{"compound": "InGaZnO4 in the amorphous state", "system": "O atom (bonded to 1 Ga and 3 Zn; 2.99 Å from the defect) at interstitial H (charge +1; as a hydroxyl; nearest metals Zn at 2.3 Å, Zn at 2.3 Å, Zn at 2.6 Å, Zn at 2.6 Å and In at 2.8 Å)", "method": "HSE06 on r²SCAN geometries", "remark": "such values missed their lab check; a learned potential made the glass", "C_Q(¹⁷O) [MHz]": 1.93}